Ta2Rh5Ni (space group Pbam), neutral Rh vacancy (site 3 of 3), 32-atom cell by DFT (PBEsol) → N(E) within ~0.4 eV of EF 0.664 states/eV per atom
CaHfNi2 (space group P4/mmm, No. 123) by DFT (PBEsol) → N(E) within ~0.2 eV of EF 0.608 states/eV per atom, mean Fermi velocity ⟨vF⟩ 4.349 10⁵ m/s
YPt3As (space group I4mm, No. 107), gold substitutional on platinum (AuPt) (8-fold site), 1 out of 15 by optB88-vdW → N(E) within ~0.4 eV of EF 0.453 states/eV per atom
Y2BiO2 (space group Fmmm, No. 69) by DFT (r2SCAN) → atomic volume 20.2 Å³/atom
In5Se6 (space group C2/m, No. 12), chlorine substitutional on selenium (ClSe) (site 2 of 2), 16.7% Cl-doped by r2SCAN+SOC → N(E) within ~0.4 eV of EF 0.028 states/eV per atom
zirconium (space group Fm-3m, No. 225), substitutional tungsten dopant (WZr), 1 out of 27 by DFT (r2SCAN) → lattice parameter along the a axis 4.506 Å, average distance from the dopant site to its 12 nearest neighbors 3.135 Å, change in average atomic volume -1.507 %
MgCd3STe3 (space group P3m1), (11-20) surface, 4.5 Å film by mBEEF → E_vac − E_CBM 3.25 eV
Ni5O8 (space group R-3m, No. 166) by DFT (r2SCAN) → lattice parameter along the a axis 5.652 Å, lattice parameter c 14.38 Å
NiAl5 (space group P4/mmm, No. 123) by hybrid DFT (HSE06) (remark: doubtful: it includes the strain energy of another functional's geometry) → ΔEf -0.22 eV atom⁻¹
Cr5Te6Se2 (space group C2/m), neutral Se vacancy, 26-atom cell by DFT (r2SCAN) → avg. 1NN radial relaxation around the defect (+ outward, − inward) 0.141 Å, maximum host-atom displacement Δr_max 0.146 Å
YbAl2Ge2 (space group P-3m1, No. 164), (0001) facet, slab thickness = 13.5 Å by DFT (PBEsol) (remark: doubtful) → N(E) within ~0.2 eV of EF 1.508 states/eV per atom
In2B2PAs3 (space group Cm), neutral As-on-B antisite (site 1 of 2), 32-atom cell, from the pure elements by r2SCAN+rVV10 → energy of formation 0.43 eV